* OPRuY (P4/nmm, #129): r2SCAN meta-GGA density of states N(E) averaged over approximately EF ± 0.4 eV 0.261 states/eV per atom
* AgIrRu6 (P4/mmm, #123), neutral Ag vacancy, 32-atom cell: HISS density of states N(E) averaged over approximately EF ± 0.4 eV 0.850 states/eV per atom
* S2Sc3Si (Immm, #71), neutral Si on the S site, 30-atom cell: WC density of states N(E) averaged over approximately EF ± 0.4 eV 0.284 states/eV per atom
* Al2GaInSb4 (P-42m, #111), In-site Ge, 1 in 6: SOGGA11 density of states N(E) averaged over approximately EF ± 0.4 eV 0.419 states/eV per atom